hydroxylated wurtzite ZnO(0001), with 5.6 bridging OH per nm², surface Zn atom (bonded to 3 O, and to O of the adsorbate; 1.2 Å below the adsorbate-free surface's top heavy atom) beside the adsorbed product of the step O-H* + Ti(OiPr)4 → O-Ti(OiPr)3* + iPrOH, coverage 0.92 per nm² by HSE06 ΔSCF on r2SCAN+rVV10 geometries (remark: its lab check passed, but had no case like this; the slab has an unscreened polarization field; the slab's own field lowers the top's lines by roughly 0.2 eV against the substrate's; the product may have lower forms) → core-level Zn 2p3/2 binding-energy shift (relative to the substrate's own line) 0.31 eV
Ge(100)-(2×1):H,OH with one of each on every dimer and all OH along the same edge of the row, Zn atom (in C2H5Zn; bonded to C, and to 2 O of the surface) of reacted ZnEt2 (split into C2H6OZn (with OH from the slab, on O) and C2H5 (on Ge)), surface concentration Γ = 0.78 nm⁻² by PBEsol ΔSCF on r2SCAN+rVV10 geometries (remark: not checked against measurements; other products may be lower) → core-level Zn 2p3/2 binding-energy shift (relative to Zn bonded to 2 C in gaseous ZnEt2) -1.98 eV